Computed values

Formula & Symmetry & System & Functional & Remark & Result \\
\hline
cubic wolfram (W) & Im-3m, no. 229 & C-O interstitial pair, 108-site supercell, 2.24 Å apart, sharing 1 host neighbour, C beside 4 W, O beside 4 W & r2SCAN meta-GGA & not checked against measurements; the interaction reaches far, so further shells and periodic images may matter & binding energy of the complex (positive if association is favoured) -0.661 eV \\
near-interfacial O_i defect in an a-La$_2$O$_3$/a-SiO$_2$ stack & - & 3.2 Å into the amorphous La2O3 from interface 1, bonded to 4 La + 1 O at charge +2, bonded to 4 La at charge -2 & HSE06 hybrid DFT & one site in one model; the defect moves or rebonds away from this site; this method missed its lab check & A$_{iso}$(17O) of the atom with the highest spin population, q = +1 -77.0 MHz \\
non-crystalline In-Ga oxide of metal composition In:Ga = 1:5 & - & Ga atom (with a share of the trapped electrons; neighbours O at 1.82, 1.86 and 1.91 Å; nearest metal Ga at 2.43 Å; 1.27 Å from the defect) at an O vacancy (charge 0; the missing O was bonded to 1 In and 2 Ga; nearest metals Ga at 1.3 Å, Ga at 1.8 Å, In at 2.4 Å, Ga at 3.3 Å and Ga at 3.6 Å) & r²SCAN ΔSCF & not checked against measurements; a learned potential made the glass & Ga 2p binding energy relative to the average for gallium in the defect-free film -1.04 eV \\
surface-fluorinated monoclinic HfO$_2$(-111) (F coverage: 18.3 atoms/nm²) & - & ligand transfer F* + AlCl2(CH3) → Cl* + AlFCl(CH3), which hands Cl to a top Hf atom (originally bonded to 5 F and 3 O), 1.31 nm² cell & RPBE//r²SCAN+rVV10 & not checked against measurements; the starting site has a lower form; the surface is metastable, as it has a lower form & ΔE of the deepest bound state found vs. the separated reactants -0.02 eV \\